Calculated properties

compound & space group & system & method & remark & result \\
\hline
amorphous InGaZnO_x (In/Ga/Zn molar ratio 5/1/6) & - & O atom (neighbours Zn at 1.90 Å (which has 3 O), Zn at 1.91 Å (3 O), Zn at 1.98 Å (5 O), In at 2.23 Å (5 O); 3.08 Å from the defect) at an O vacancy (charge +2; the missing O was bonded to 4 Zn; nearest metals Zn at 2.5 Å, Zn at 2.6 Å, Zn at 2.6 Å, Zn at 2.9 Å and Zn at 3.0 Å) & LAK ΔSCF on r2SCAN geometries & not checked against measurements; a learned potential made the glass; without the cell's charged background, about 0.2 eV higher per unit of positive charge & core-electron binding energy shift ΔCEBE of O 1s from the O mean in the defect-free film 0.58 eV \\
HfO2/SiO2:N/Si(001) & - & O atom (bonded to 2 Si at 1.64 to 1.65 Å with an angle of 142°; 2.0 Å from the defect's centre; at the Si/SiO2 interface at the channel's upper face) at a Si dangling bond (backed by two Si and one O) with added F (charge 0; 0.2 Å into the amorphous SiO2 from the Si/SiO2 interface at the channel's upper face) in a stack & HSE06 ΔSCF & atoms' shifts narrowly missed their lab check; one small model of the interface & change in the same atom's O 1s binding energy on introducing the defect 0.18 eV \\
amorphous InGaZnO_x (In/Ga/Zn molar ratio 1/2/1) & - & O atom (neighbours Ga at 1.89 Å (which has 4 O), Ga at 1.92 Å (3 O), Ga at 1.98 Å (5 O); 2.08 Å from the defect) at an O vacancy with one H 2.4 Å away (charge -1; as H on metal; the missing O was bonded to 3 Ga; the metals nearest to the vacant site are Ga at 1.4 Å, Zn at 2.0 Å, Ga at 2.3 Å, Zn at 3.0 Å and Ga at 3.2 Å) & r2SCAN ΔSCF & not checked against measurements; a learned potential made the glass; metals trap two of the electrons, and in HSE06 such forms are almost never as stable as charge +1; without the cell's charged background, about 0.2 eV higher per unit of positive charge & core-electron binding energy shift ΔCEBE of O 1s from the O mean in the defect-free film 0.31 eV \\
hydroxylated m-HfO2(-111) with terminal and bridging OH coverages of 2.3 and 2.3 nm⁻² & - & O atom (bonded to C; O-C 1.15 Å) of intact adsorbed Cr(CO)6, coverage 0.76 × 10¹⁴ cm⁻² & r2SCAN ΔSCF on r2SCAN+rVV10 geometries & not checked against measurements; a bond of the surface opens & O 1s binding energy shift relative to O bonded to C in gas-phase Cr(CO)6 -1.88 eV; initial-state contribution to the O 1s core-level shift relative to O bonded to C in gas-phase Cr(CO)6 -0.82 eV; screening contribution to the O 1s binding energy shift with respect to O bound to C in gaseous Cr(CO)6 -1.06 eV \\
single-layer WSe2 with an amorphous HfO2 overlayer & - & O atom (bonded to 1 H at 0.96 Å and 2 Hf at 2.07 to 2.19 Å; 2.6 Å from the defect's centre; 1.6 Å into the amorphous HfO2 from the interface) at interstitial H (charge -1; 1.2 Å into the amorphous HfO2 from the interface) in a stack & r2SCAN ΔSCF on HSE06+D3(BJ) geometries & atoms' shifts narrowly missed their lab check; one small model of the interface & O 1s core-electron binding energy shift (ΔCEBE), zeroed at the interior average of the amorphous HfO2 film without the defect 0.97 eV \\
pristine β-Ga2O3(010) & - & O atom (bonded to H and C; donating an H bond to O) of intact adsorbed acetic acid, coverage 0.73 × 10¹⁴ cm⁻² & r2SCAN ΔSCF on r2SCAN+rVV10 geometries & not checked against measurements; the surface is metastable, as it has a lower form; at best metastable, as a reacted form is lower; a bond of the surface opens & ΔE_B(O 1s) referenced to gas-phase AcOH (O bonded to H and C) -2.62 eV; O 1s initial-state CLS relative to the O bonded to H and C in the free AcOH molecule -0.93 eV; final-state contribution to the O 1s core-level shift vs. gas-phase AcOH O bonded to H and C -1.69 eV \\
monoclinic ZrO2 & P21/c & Re on Zr's site, charge +3, atom: O with 1 Re at 1.83 Å and 2 Zr at 2.29 to 2.34 Å, 1.8 Å from the defect & PBEsol ΔSCF on r2SCAN geometries & such values missed their lab check & oxygen 1s core-electron binding energy minus its value at the same site in the defect-free lattice 1.77 eV; O 1s core-level shift with respect to the site-averaged pristine bulk value 1.55 eV \\
amorphous HfO2 on an amorphous InGaZn4O7 substrate & - & O atom (bonded to 1 O at 1.44 Å, 1 In at 2.13 Å and 1 Hf at 2.34 Å; bonded to the added In; 1.3 Å into the amorphous HfO2 from the interface) at In on Hf's site (charge +1; 0.6 Å into the amorphous HfO2 from the interface) in a stack & r2SCAN ΔSCF on HSE06 geometries & atoms' shifts narrowly missed their lab check; one small model of the interface; includes a wider rearrangement of the stack & O 1s core-electron binding energy shift (ΔCEBE), zeroed at the interior average of the amorphous HfO2 film without the defect 2.40 eV \\